According to RPBE on rescaled r2SCAN geometries, a free-standing 0.67 nm thick (111) film of Ir (Fm-3m) (3 atomic layers, with 7.8 N atoms/nm² adsorbed in an ordered layer on the top face) has a density of states at the Fermi energy per conductor atom of 1.04 states/(eV atom).
At the hybrid DFT (HSE06) level, Pd on Cu's site in Cu2O (Pn-3m) (with the pure elements as reservoirs) (remark: a hybrid suits this metal reservoir poorly; not checked against measurements) shows a formation energy for EF in the middle of the band gap of 0.58 eV, a most stable charge state with the Fermi level at midgap of 0.00 e, an energy of formation for net charge +1 with the electron chemical potential at the VBM of 0.43 eV, an energy of formation for net charge 0 with the electron chemical potential at the VBM of 0.58 eV and an energy of formation for net charge -1 with the electron chemical potential at the VBM of 1.84 eV.
According to B3LYP-D4/C-PCM with no outer waters, [Sr(HPO4)(H2O)7] (solvent: water) (square antiprismatic, singlet, ligand bound by 1 phosphoryl O, protonated at phosphoryl O; ligand, in any protonation state: phosphate) has a bond length from Sr to the ligand's phosphoryl O of 2.575 Å, a shortest Sr–O(aqua) bond length of 2.592 angstrom and a longest Sr–water bond distance of 2.708 angstrom.
At the r2SCAN on r2SCAN+rVV10 geometries level, one H2 molecule in Al2SiO5 with an amorphous structure (most stable site in a single supercell, center 2.48 Å from the nearest unperturbed host atom, shortest guest–host distance d(H–O) = 2.30 Å) (remark: not checked against measurements; a learned potential made the glass; bonds of the glass change; counted from a lower form of the glass) shows a ΔE_sol (free gas → dissolved state, negative if exothermic) of 0.14 eV.
According to RPBE on r2SCAN+rVV10 geometries, Sb adatom on freestanding 1H-MoS2 (monolayer) with one Mo atom substituted by Nb (remark: the same calculation in r2SCAN+rVV10 missed its lab check) has a maximum binding energy over all sites, relative to the free atom (positive = bound) of 0.85 eV, a penetration transition-state energy vs. free atom of 6.00 eV, an energy at the most stable site relative to an adatom on the pristine sheet of -1.05 eV and a transition-state energy for passing through the sheet, relative to an adatom on the pristine sheet of 5.80 eV.
At the hybrid DFT (HSE06) level, wurtzite Al0.75Sc0.25N with Be on 18.8% of the cation sites and compensating vacancies on 6.25% of the N sites (stress-free, one quasi-random Al27Sc12Be9N45 cell, single domain) (remark: not checked against measurements) shows a piezoelectric stress constant e33 of 2.56 C/m2, a piezoelectric stress constant e31 of -0.60 C/m2, a piezoelectric stress constant e15 of -0.10 C/m2 and an effective piezoelectric stress coefficient e31,f of a clamped film of -2.34 C/m2.
At the HSE06 ΔSCF on r2SCAN+rVV10 geometries level, a C atom (in C6H17HfN2O; bonded to 3 H and N; 3.1 Å above the adsorbate-free surface's top heavy atom) of the adsorbed product of the step O-Hf(NEtMe)3* + H2O → O-Hf(NEtMe)2(OH)* + HNEtMe (earlier: Hf(NEtMe)4 binds at O-H and loses NEtMe as HNEtMe) on α-cristobalite SiO2(101) slab with single (Q3) silanols at a coverage of 4.9 nm⁻² (θ = 0.61 nm⁻²) (remark: not checked against measurements; the product may have lower forms) shows a XPS chemical shift of C 1s referenced to C bonded to 3 H and one N in TEMAHf vapor of 0.33 eV.
At the r2SCAN+rVV10 level, Sc in place of Ga paired with a vacancy of N at the 180° domain wall on (21-30) in wurtzite GaN (an IDB* with a kink every 2½ cells, whose step moves those kinks, charge +1, defect at (0.333, 0.667, 0) and (0.333, 0.667, -0.5) of the non-polar parent's cell, one defect per 87 Å² of wall) (remark: not checked against measurements; uncorrected for its images' field, which can attract the wall) shows a binding energy between defect and domain wall, Eb > 0 for attraction of 0.428 eV and an absolute energy difference between the two domains of 0.056 eV.